First-principles data

formula, symmetry, system, theory, remark, result
O vacancy holding two H in amorphous In-Ga-Zn oxide (In:Ga:Zn = 4:2:3), -, site mean, HSE06 + transition-state theory with r2SCAN prefactors, a learned potential made the glass; not checked against measurements; in r2SCAN it would probably ionise first at some sites; a larger cell would probably lower r2SCAN's barrier at some sites, "log10 of the lowest-barrier hop's rate per second (charge 0, from two H on metals to one H on metal and a hydroxyl, at 100 °C) 1.0; log10 of the lowest-barrier hop's rate per second (charge 0, from two H on metals to one H on metal and a hydroxyl, at 250 °C) 4.4; log10 of the lowest-barrier hop's rate per second (charge 0, from two H on metals to one H on metal and a hydroxyl, at 400 °C) 6.4"
"wz-AlN:Zn,Ti with 16.7% Zn and 16.7% Ti as percentages of all cation sites", -, "(0001) film, +1% biaxial strain, one Al₃₂Zn₈Ti₈N₄₈ SQS", r2SCAN+rVV10, this method missed its lab check, electromechanical coupling kt² 10.6 %
"tetragonal (P42/nmc) Hf0.5Zr0.5O2 with Y on 6.25% of the cation sites, Ge on 3.12% of the cation sites and compensating vacancies on 1.56% of the O sites", -, "stress-free, one quasi-random Zr15Hf14Y2GeO63 cell", r2SCAN+rVV10, this method missed its lab check, mean static permittivity (at fixed strain) 34.7; lowest principal static permittivity (at fixed strain) 20.5; middle principal static permittivity (at fixed strain) 40.2; highest principal static permittivity (at fixed strain) 43.5
electron-impact fragmentation of SbOBr₃ gas into a rearranged SbOBr₂⁺ cation and the atomic anion Br⁻, -, -, CCSD(T)//ωB97X-D3(BJ), not checked against measurements, thermochemical threshold energy at 0 K 7.76 eV
"SO₂ at the mono-H-terminated Si(111) surface, one H per topmost Si", -, "adsorbed as the whole molecule, 0.87 per square nanometre", RPBE-D3//r2SCAN+rVV10, not checked against measurements, adsorption energy (negative if bound) -0.18 eV
gas-phase dissociative ionization e⁻ + GeHEt → GeEt + H⁺ + 2 e⁻, -, -, PBE0-D3(BJ)//ωB97X-D3(BJ), not checked against measurements, thermochemical threshold energy at 0 K 16.43 eV
dissociation of adsorbed CH₃CH(CH₃)OH into adsorbed CH₃CH(CH₂)OH and H on Ru(0001) at an EtCp precoverage of 1.9 nm⁻², -, in-plane cell area 1.59 nm², harmonic transition-state theory on rev-vdW-DF2, "this method missed its lab check on clean surfaces' barriers; may be too fast, as any rise to the separated fragments isn't counted", log10 of the forward rate constant in s⁻¹ (200 °C) 3.9; log10 of the forward rate constant in s⁻¹ (300 °C) 5.3; log10 of the forward rate constant in s⁻¹ (400 °C) 6.3
4H-SiC, -, "O–B defect pair (Oᵢ–B_Si), ground-state structure at each charge state q", DD-r2SCAN, not checked against measurements, "relaxation volume (charge -1, Fermi level at the valence band top) 3.3 Å³; relaxation volume (charge -1, Fermi level at the conduction band bottom) 2.8 Å³; slope of the formation energy with tensile biaxial strain in the (001) plane (charge -1, Fermi level at the valence band top) -135 meV/%; slope of the formation energy with tensile strain under uniaxial stress along [100] (charge -1, Fermi level at the valence band top, minimum over orientations) -120 meV/%; slope of the formation energy with tensile strain under uniaxial stress along [100] (charge -1, Fermi level at the valence band top, maximum over orientations) 77 meV/%"
a-In–Ga–Zn–O with cation ratio In:Ga:Zn = 1:1:4, -, "O vacancy (charge +1; the missing O was bonded to 1 In, 1 Ga and 1 Zn; nearest metals In at 1.9 Å, Zn at 2.2 Å, Ga at 2.8 Å, Zn at 3.1 Å and Zn at 3.3 Å)", HSE06 on r2SCAN geometries, not checked against measurements; a learned potential made the glass; it may ionize in a larger cell; this form is never the stable one in HSE06, "standard deviation of the whole ESR pattern from In, Ga and H hyperfine splittings 461.4 mT; standard deviation of the whole ESR pattern from In, Ga and H hyperfine splittings (without the nucleus that adds most) 17.3 mT; participation ratio of the spin (as a share of a cell of about 160 atoms) 0.043"
a free-standing (100) film of 6 cation layers cut from polar orthorhombic (Pca21) HfO2, -, "polar axis c, 1×2 cell, bare, doped with 2 N for O and 1 O vacancy per 51 Å² cell, dopants in the second cation layer", one-shot HSE06 on r2SCAN+rVV10 orbitals and geometries, the same calculation in r2SCAN+rVV10 missed its lab check; the doped film is only metastable with the dopants in the middle, segregation energy from the film's middle (negative if favorable) -0.314 eV per N
gas-phase addition of N₂H₄ to Ta((CH₃)₃CN)(N(CH₃)₂)3 to give Ta((CH₃)₃CNH)(N(CH₃)₂)3(NH₂NH) (with N₂H₄ as the second reactant), -, -, ωB97X-D3(BJ), -, "H-N distance (broken bond, in the product) 2.35 Å; H-N Mayer bond order (broken bond, in the product) 0.00; Ta-N distance (new bond in the product) 2.09 Å; Ta-N Mayer bond order (new bond in the product) 1.35; H-N distance (new bond in the product) 1.01 Å; H-N Mayer bond order (new bond in the product) 0.93"
reaction Rh(C2H4)2(acac)* + O* → Rh(CH3C(O)CHC(CH2)O)(C2H4)2* + OH* on Rh(111), -, acac: acetylacetonate, harmonic transition-state theory on optB88-vdW//rev-vdW-DF2, the same calculation in rev-vdW-DF2 missed its lab check on barriers, "log10 of the forward rate constant in s⁻¹ (200 °C, per site at unit coverages) 3.0; log10 of the forward rate constant in s⁻¹ (300 °C, per site at unit coverages) 4.7; log10 of the forward rate constant in s⁻¹ (400 °C, per site at unit coverages) 6.0; log10 of the backward rate constant in s⁻¹ (300 °C, per site at unit coverages) 3.6"
a shorted capacitor of polar (Pca21) Hf0.5Zr0.5O2 (001) between Mo(110) electrodes, -, "8 cation planes thick, ordered alloy, at -1% biaxial strain, bcc Mo strained to fit the film, abrupt single-domain model, polarization counted from cubic fluorite, planes counted from the interface that the polarization points away from", r2SCAN+rVV10, not checked against measurements, mean cation Bader charge in cation plane 7 2.66 e; mean cation Bader charge in cation plane 8 2.30 e
Al/Rh-terminated RhAl(110) with one outermost Al atom replaced by Mg, -, -, RPBE on rescaled rev-vdW-DF2 geometries, the same calculation in rev-vdW-DF2 missed its lab check on pure metals, "substitution energy (Mg taken from solid Mg, Al returned to solid Al) 0.50 eV; segregation energy (from the like site 4.3 Å deep, negative if this site is favored) -0.29 eV"
gas-phase adduct of AlF₃ with SiH₃N(CH₃)₂ preceding ligand exchange to Al(N(CH₃)₂)F₂ and SiH₃F, -, multiplicity: singlet, r2SCAN-D4//ωB97X-D3(BJ), not checked against measurements, enthalpy at 298 K relative to the separated reactants -167.9 kJ/mol
a-InGaZnO₄, -, "O atom (bonded to 1 In, 2 Ga and 1 Zn; 2.93 Å from the defect) at an O vacancy (charge 0; the missing O was bonded to 1 In, 1 Ga and 1 Zn; nearest metals Zn at 1.7 Å, Ga at 1.7 Å, In at 2.5 Å, Ga at 2.6 Å and In at 2.9 Å)", LAK on r2SCAN geometries, "such values missed their lab check; a learned potential made the glass; includes a lasting rearrangement of the glass; the sign means little, as η is near 1", quadrupole coupling C_Q of ¹⁷O 2.09 MHz
Cu, "Fm3̄m, no. 225", "freestanding 2.28 nm (110) film, 18-layer slab", r²SCAN, -, density of states at the Fermi level 0.284 states/(eV atom)
β-ZrF₄(1̄11) surface, -, "reaction Zr(hfac)4* → Zr vacancy + Zr(hfac)4(g) at a top Zr atom (originally bonded to 6 F), surface area of 1.80 nm² per cell", ωB97M-V//r2SCAN+rVV10, not checked against measurements; crowded by its periodic images, desorption energy of the etch product 1.07 eV
Hf2CoP, P21/m, axes b < a < c, r2SCAN + Boltzmann transport with electron-phonon scattering, this method missed its lab check, "phonon-limited resistivity at 295 K (from the conductivity's mean over directions) 43.3 μΩ cm; electron mean free path at 295 K, as ρλ over the phonon-limited resistivity 3.47 nm"
TbScO₃ perovskite, -, "Pnma, stress-free, axes a_pc ≤ b_pc ≤ c_pc", r2SCAN+rVV10, -, lattice constant a 3.938 Å; lattice constant b 3.938 Å; lattice constant c 3.942 Å; volume per formula unit 61.06 Å³
amorphous In-Ga-Zn oxide (In:Ga:Zn = 1:4:1), -, "O atom (bonded to 1 Ga and 2 Zn at 1.82 to 2.02 Å), defect-free, quenched sample 2", LAK on r2SCAN geometries, such values missed their lab check; a learned potential made the glass, quadrupole coupling C_Q of ¹⁷O 4.11 MHz
clean (100) surface of TiN, -, "reaction Ru(EtCp)(dmpd) → Ru(dmpd)* + EtCp* (Ru(EtCp)(dmpd) = (2,4-dimethylpentadienyl)(ethylcyclopentadienyl)ruthenium) at a full inhibitor layer of butanethiol (bound by BuSH → C4H9S* + ½ H2; 5.6 per nm²), less one molecule per cell,, A = 1.78 nm² per cell", rev-vdW-DF2//r2SCAN+rVV10, "not checked against measurements; from a constrained structure, not a true saddle; the reference layer relaxed to a lower form", "transition-state energy (relative to the separated reactants) 6.20 eV; shift of the transition-state energy by the inhibitor (inhibited less uninhibited surface, each at its best site) 5.58 eV"
SiF₂ on the mixed cobalt/silicon-terminated CoSi (100) surface, -, -, optB88-vdW//rev-vdW-DF2, the same calculation in rev-vdW-DF2 missed its lab check on binding energies, harmonic free energy of adsorption at 10 Pa (200 °C) -0.86 eV; harmonic free energy of adsorption at 10 Pa (300 °C) -0.62 eV; harmonic free energy of adsorption at 10 Pa (400 °C) -0.38 eV
ScNiGe, "Pnma, no. 62", "r2SCAN cell and atomic positions, with c > a > b", r2SCAN + Boltzmann transport with a constant relaxation time, this method missed its lab check on Hall coefficients for a constant mean free path; so anisotropic that a polycrystal's value can lie far from the mean, ordinary weak-field Hall coefficient at 295 K (negative if electron-like) (field along a) 6.11 ×10⁻¹⁰ m³/C; ordinary weak-field Hall coefficient at 295 K (negative if electron-like) (field along b) 1.57 ×10⁻¹⁰ m³/C; ordinary weak-field Hall coefficient at 295 K (negative if electron-like) (field along c) 2.20 ×10⁻¹⁰ m³/C; ordinary weak-field Hall coefficient at 295 K (negative if electron-like) (averaged over directions) 3.29 ×10⁻¹⁰ m³/C